## alpha-quartz GeO2 (P3121), P on Ge's site next to a vacancy of Ge, charge -1
r2SCAN results
Bader charge on a single O atom at 5.0 Å from the defect centre: -1.28 e
Bader charge on a single O atom at 5.2 Å from the defect centre: -1.26 e
Bader charge on a single O atom at 5.7 Å from the defect centre: -1.25 e

## free-standing α-PbO2-type (Pbcn) TiO2(001) slab with 2 cation layers, indices defined for lattice constants 4.5, 5.5, 4.9 Å, nothing adsorbed
one-shot HSE06 on r2SCAN+rVV10 orbitals and geometries results
remark: not checked against measurements; the film left that phase as it relaxed, and what it became depends on the search
surface excess energy per unit area relative to the parent crystal, averaged over both sides: 0.780 J/m²

## reaction H2* + O* → OH* + H* on Si-terminated Mo3Si(110) precovered with 14.8 Si per nm², supercell area of 1.35 nm²
optB88-vdW//rev-vdW-DF2 results
remark: the same calculation in rev-vdW-DF2 missed its lab check on clean surfaces' barriers; the layer has a lower arrangement that the search missed; the barrier may be too high, as the path starts above the reactants' lowest state; the surface itself rearranges; a lower path, on which other bonds change too, may exist; it binds differently on the clean surface
TS energy shift, covered minus clean surface, gas-referenced: 0.64 eV

## gas-phase reaction MoO2(acac)2 + SiH(NH2)3 → MoH(O)(OSi(NH2)3)(acac)2, second reactant: a molecular model of a hydride on nitride; surface modeled: silicon nitride; acac: acetylacetonate
ωB97M-V//ωB97X-D3(BJ) results
remark: not checked against measurements; a species has a lower, rearranged form
ΔH_rxn at 298 K: -49.3 kJ mol⁻¹
ΔG of reaction at 100 °C and 1 bar: 28.5 kJ mol⁻¹
ΔG of reaction at 200 °C and 1 bar: 49.9 kJ mol⁻¹
ΔG of reaction at 300 °C and 1 bar: 71.2 kJ mol⁻¹
ΔG of reaction at 400 °C and 1 bar: 92.4 kJ mol⁻¹

## β-Ga2O3 (C2/m), C on O's site next to Zn on Ga's site, charge +3, on the O site with 3 Ga at 1.84 to 1.94 Å and the Ga site with 4 O at 1.84 to 1.87 Å, atom: Zn with 3 O at 1.89 to 2.33 Å and 2 Ga at 2.44 to 2.58 Å, part of the defect
PBEsol ΔSCF on r2SCAN geometries results
remark: such values missed their lab check, which had only other elements
Zn 2p XPS chemical shift vs. Zn on the Ga site (q = -1): 2.55 eV

## zinc-blende SiC, complex formed by a B substitutional on C and a B substitutional on Si, 3C polytype, charge +1, C3v symmetry, atom: the defect's B nearest to C, with 3 C as neighbours
r2SCAN results
remark: a nearby empty level may soften the modes too much; may depend on the cell's size and k-points
largest principal self-force constant with all other atoms frozen: 21.3 eV/Å²
self-force constant along the middle principal axis with the rest of the lattice frozen: 20.6 eV/Å²
minimum principal value of the onsite force-constant tensor Φii (all other atoms clamped): 13.6 eV/Å²

## (010)-oriented monoclinic HfO2 between two (001)-oriented TiN electrodes, Ti atom (bonded to 5 N at 2.02 to 2.17 Å and 1 O at 2.18 Å; bonded to the added O; 4.2 Å into the electrode from the electrode's outer plane) at O on N's site (4.2 Å into the electrode from the electrode's outer plane) in a stack
r2SCAN ΔSCF results
remark: atoms' shifts narrowly missed their lab check; one small model of the interface; the stack has a lower, rebuilt form
Fermi-level-referenced Ti 2p3/2 binding energy (calibrated with one measured line): 455.02 eV
Ti 2p BE shift vs. the mean BE inside the defect-free electrode: -0.07 eV

## a-GeSe2, reaction Se-Se + HBr → Se-Br + H-Se of one molecule with one Se-Se bond, at one typical 2.34 Å bond, attacked Se bonded to 1 Se and 1 Ge, leaving Se bonded to 1 Se and 1 Ge at 102° to the bond
PBE0-D3(BJ) on r2SCAN+rVV10 geometries results
remark: a learned potential made the glass
theoretical band gap at Γ of the host cell before the molecule is added: 2.03 eV
theoretical Γ-point band gap of the supercell in the pre-reaction complex: 2.18 eV